Calculated properties

compound & case & method & remark & stable charge state at the VBM of InAs [e] & charge state with the lowest formation energy for EF at the CBM of InAs [e] \\
\hline
In_As in the vicinity of the HfO₂/InAs(001) (In-terminated) interface & InAs side of interface 1 (upper cation-terminated (001) face, against HfO₂), 8.2 Å deep, coordinated by 4 In & HISS & one site in one model; shallow levels aren't counted & 2 & 0.00 \\